DFT results

## CaLaIr4AsP3 (space group Imm2, orthorhombic)
GGA-PBEsol results
cell volume per atom: 17.6 Å^3/atom

## D022 VAl3, Be substituting for Al (site 2 of 2), substituted fraction x = 1/27
r²SCAN results
substitution energy: 0.61 eV

## YC (space group C2/m, monoclinic)
r²SCAN results
density of states N(E) averaged over approximately EF ± 0.2 eV: 0.577 states/eV per atom

## Zr2Cu (space group I4/mmm), (110) surface, 9.0 Å film
GGA-PBEsol results
density of states N(E) averaged over approximately EF ± 0.2 eV: 1.269 states/eV per atom

## Sn2Si3 (space group I-4m2), neutral Sn-on-Si antisite (site 2 of 3), 30-atom cell
HSE results
computed widest gap in the density of states around EF: 0.570 eV
computed HOMO-LUMO gap: 0.570 eV

## VCr2AlB4 (space group Pmmm), neutral O interstitial, 32-atom cell
r²SCAN+rVV10 results
density of states N(E) averaged over approximately EF ± 0.4 eV: 0.332 states/eV per atom

## Nb3SiN (space group Cmcm, orthorhombic), neutral N vacancy, relative to the pure elements, supercell of 30 atoms
r²SCAN+SOC results
remark: doubtful: it includes the strain energy of another functional's geometry
E_f: 2.43 eV

## Si7GeSn6 (space group Imm2, orthorhombic), neutral Sn vacancy (site 2 of 6), relative to the pure elements, supercell of 28 atoms
MS1 results
remark: doubtful: it includes the strain energy of another functional's geometry
E_f: 2.05 eV